wurtzite aluminum nitride, Ga_Al–Ca_Al pair, charge 0, spin 1/2, about C1 symmetry, nucleus: Al with 4 N at 1.86 to 1.93 Å, 1.93 Å from the atom with the most spin | DFT-HSE06 (remark: the isotropic part lacks core polarization) | isotropic ²⁷Al hyperfine coupling a: -22.1 MHz | axial ²⁷Al hyperfine coupling b (A∥ = a + 2b): 0.93 MHz
alpha-alumina in R-3c, Mo_Al center, charge 0, spin 3/2, about C3 symmetry, nucleus: Al with 6 O at 1.84 to 1.98 Å, 3.53 Å from the atom with the most spin, mean of 3 alike | r²SCAN on HSE06 geometries (remark: the isotropic part lacks core polarization) | isotropic ²⁷Al hyperfine coupling a: 4.63 MHz | axial ²⁷Al hyperfine coupling b (A∥ = a + 2b): 0.61 MHz